DFT results

[HSE06 on r²SCAN geometries] amorphous oxide with a metal composition of In:Ga:Zn = 1:1:2, O atom (bonded to 1 Ga and 2 Zn; 2.70 Å from the defect) at an O vacancy (charge 0; the missing O was bonded to 1 In and 2 Zn; nearest metals In at 1.8 Å, Zn at 1.8 Å, Zn at 2.2 Å, Zn at 2.8 Å and In at 3.4 Å) (remark: such values missed their lab check; a learned potential made the glass): NQCC C_Q for ¹⁷O = 4.44 MHz